Q: What does AM05 give for tetragonal FeMnZn2Zr4 (P4/mmm) (1 + 1 superlattice)?
A: The N(E) within ~0.4 eV of E_F is 0.776 states/eV per atom.